Simulation summary

TPSS run on Pt4SiSn3 [Pm] finished: calculated band gap = 0.00 eV
r²SCAN run on KBa4Sb3O [I4/mcm], (010) in-plane biaxial strain of -1.5% finished: E(ε) − E(0) = 2.873 meV/atom, avg. in-plane stress (+ = tension) = -0.857 GPa
r²SCAN run on AgInAsCl [P3m1], +2% biaxial (0001) strain at constant perpendicular cell length finished: avg. NN distance r_NN = 2.576 Å, minimum first-shell distance around Ag = 2.525 Å, longest Ag–neighbour distance in the first coordination sphere = 2.791 Å
PET-MAD-S 1.6 (machine-learned potential) run on Sn2GeSi [C2/m], +3% biaxial strain in the (100) plane finished: E(ε) − E(0) = 18.13 meV/atom, avg. in-plane stress (+ = tension) = 3.296 GPa